According to r2SCAN+rVV10, ScSbO4 in I41/a, no. 88 has a ΔHf of -2.6 eV atom⁻¹.
According to r2SCAN+rVV10, the OsInGa2 (111) surface in P42/mnm, no. 136 has a work function φ of 4.2 eV.
According to the study of a defect (r2SCAN, against HSE06's band edges, with one trapped carrier's self-interaction removed), Zn-site Li (Li_Zn) in K8Zn11GeS16 in C2, no. 5 has a formation energy of the dopant with the Fermi level at midgap of -0.19 eV.
At the r²SCAN level, MgTa2N4 in R-3, no. 148 shows a V/N of 15 Å^3/atom.
At the r²SCAN level, Rb3TlCu2Nb2O2Te6 in P21, no. 4 shows a V/N of 34 Å^3/atom.
At the r²SCAN level, Sr2ThAs2Se in P-3m1, no. 164 shows a net magnetic moment μ of 0.0 Bohr magnetons per atom.
According to HSE06, as a correction to r2SCAN+rVV10, the (010) surface of Cs2NaAlAs2 in Ibam has an ionization energy I from DFT-HSE06 of 1.80 eV and a HSE06 electron affinity of -0.28 eV.
According to PBEsol, Mn2Fe3Sb4 in P42/m has a shear modulus of 27 GPa and a Young's modulus E of 72 GPa.
According to r2SCAN+rVV10, Pb3VO4(PO4) in R3, no. 146 (spin-paired calculation) has a ρ of 7.50 g/cm3 and a cohesive energy per atom of 5.20 eV atom⁻¹.
According to r2SCAN+U, Mg4NiO5 in P2/m, no. 10 has a net magnetic moment μ of 0.0 Bohr magnetons per atom.
According to r2SCAN+U, CuCo5Au6O12 in P-31m, no. 162 has a V/N of 11 Å^3/atom.
At the r2SCAN+rVV10 level, Rb2KMg2F7 in I4/mmm shows a bulk modulus K of 60 GPa.
At the r²SCAN level, the Tl2WO4 (01-11) surface in P-3m1, no. 164 (remark: perhaps lowered by a distortion) shows an E_surf of 0.1 J m-2.
At the evGW0 level, YAuO2 in R-3m, no. 166 shows a theoretical bandgap energy of 4.4 eV.
According to r²SCAN, NaMgScMoO6 in C2, no. 5 has a V/N of 14 Å^3/atom.
At the r2SCAN+rVV10 level, NaSn2As3 in Cmc21, no. 36 shows a ΔHf of -0.2 eV atom⁻¹.
According to r²SCAN, Sr4Ni3O10 in P21/c, no. 14 has a bulk modulus K of 120 GPa.
According to r²SCAN, Hf2Ni3Si5 in Ibam has a bulk modulus K of 183 GPa.
At the r²SCAN level, Sr2Th3Si3C in P63/mcm, no. 193 shows a ρ of 6.93 g/cm3, an energy relative to the most stable decomposition products of 53 meV/atom, a cohesive energy per atom of 5.31 eV atom⁻¹ and an electronic density of states at the Fermi level N(EF) of 0.07 per eV per atom.
At the r2SCAN+rVV10 level, AcSc11Te12 in C2/m, no. 12 (spin-paired calculation) shows a theoretical bandgap energy of 0.0 eV.
At the r²SCAN level, Ag7Nb8O24 in R3, no. 146 shows a V/N of 12 Å^3/atom.
According to PBEsol, Th3Pd20Ge6 in Fm-3m has a shear modulus of 35 GPa and a Young's modulus E of 99 GPa.
According to r²SCAN, NaYRu3Si3 in P4/nmm, no. 129 has a V/N of 18 Å^3/atom.
At the r²SCAN level, the TlGa5(OH)6F12 (010) surface in P-1, no. 2 shows an E_surf of 0.6 J m-2.